First-principles data

formula & method & remark & ΔE$_r$ (each adsorbed species calculated separately) [eV] \\
\hline
reaction Mo(CH2CHCH2)(Cp)* → Mo(Cp)* + CH2CHCH2* on Mo(321) & RPBE//rev-vdW-DF2 & this method puts whole depositions too far uphill & -0.25 \\
the reaction RuCl2(CO)* → RuCl(CO)* + Cl* on Ru(0001) & RPBE//rev-vdW-DF2 & this method puts whole depositions too far uphill & -0.93 \\